First-principles data

Formula, System, Method, Remark, Result
the gas-phase oxidative addition TaHCp2 + NH3 → TaH2(NH2)Cp2, -, PBE0-D3(BJ)//ωB97X-D3(BJ), the same calculation in ωB97M-V missed its lab check on activation energies; strong spin-orbit coupling is left out, activation enthalpy at 298 K relative to the separated reactants on the triplet surface 116.4 kJ mol⁻¹
gas-phase oxidative addition CuCp + HCl → CuHCpCl, -, PBE0-D3(BJ)//ωB97X-D3(BJ), the same calculation in ωB97M-V missed its lab check on activation energies, activation enthalpy at 298 K relative to the separated reactants on the triplet surface 120.0 kJ mol⁻¹
gas-phase abstraction reaction of F atoms with Ga(CH3)3 to give Ga(CH2)(CH3)2 and HF, -, CCSD(T)//ωB97X-D3(BJ), "the same calculation in ωB97M-V missed its lab check on activation energies; its basis overbinds saddles with such heavy atoms, so the barrier is probably too low", activation enthalpy at 298 K relative to the separated reactants on the doublet surface -152.3 kJ mol⁻¹
gas-phase conversion of SiH2IN(CH3)2 to SiHI2N(CH3)2 via protonolysis by HI with release of H2, -, ωB97M-V//ωB97X-D3(BJ), this method missed its lab check on activation energies, H(TS) − H(separated reactants) at 298 K on the singlet (S = 0) surface 132.6 kJ mol⁻¹
gas-phase protolysis Ni(CH2CHCH2)Cp + HBr → NiCpBr + CH3CHCH2, -, r2SCAN-D4//ωB97X-D3(BJ), the same calculation in ωB97M-V missed its lab check on activation energies, H(TS) − H(separated reactants) at 298 K on the singlet (S = 0) surface 35.8 kJ mol⁻¹
gas-phase reaction Hf(CH3O)(MeCp)2(CH3) + SiH(NH2)3 → HfH(CH3O)(MeCp)(CH3) + Si(NH2)3(cyclo[C(CH3)CHCHCHCH]), second reactant: a molecular model of a hydride on nitride; surface modeled: silicon nitride, ωB97M-V//ωB97X-D3(BJ), "not checked against measurements; the saddle lies below the separated products; another of the model's groups binds in the highest saddle, which may lie too low", H(TS) − H(separated reactants) at 298 K on the singlet (S = 0) surface 159.7 kJ mol⁻¹
gas-phase ligand exchange InCl3 + Si(CH3)3(N(CH3)2) → In(N(CH3)2)Cl2 + SiCl(CH3)3, -, r2SCAN-D4//ωB97X-D3(BJ), not checked against measurements; the saddle lies below the separated products, H(TS) − H(separated reactants) at 298 K on the singlet (S = 0) surface 22.4 kJ mol⁻¹
"gas-phase abstraction by H from Ir(N,N'-dimethylacetamidinate)(CO)2, giving Ir(CH3NC(CH2)NCH3)(CO)2 + H2", "Me-amd: N,N'-dimethylacetamidinate", r2SCAN-D4//ωB97X-D3(BJ), the same calculation in ωB97M-V missed its lab check on activation energies, activation enthalpy at 298 K relative to the separated reactants on the doublet surface -0.3 kJ mol⁻¹